- MgCdSc$_{3}$Ag (I4/mmm, no. 139): rSCAN (remark: doubtful: it includes the strain energy of another functional's geometry) excess enthalpy over a mechanical mixture of P4/mmm Mg$_{2}$Sc$_{3}$Ag and P4/mmm Cd$_{2}$Sc$_{3}$Ag -7.395 meV/atom